Calculated properties

- Zr3Ti2Zn (P4/mmm), (110) surface plane, t_film = 6.4 Å: hybrid DFT (HSE06) calculated band gap 0.00 eV
- Sr2Zr3O8 (C2/m), H substituting for O (site 1 of 3), 1 in 16: DFT (r2SCAN) substitution energy 6.02 eV
- D019 MoCo3 (P63/mmc), substitutional W on the Co site (WCo), 1-in-18 replacement: DFT (r2SCAN) substitution energy 0.89 eV
- LaMn12 (I4/mmm): DFT-PBEsol (remark: doubtful) bulk elastic modulus 190 GPa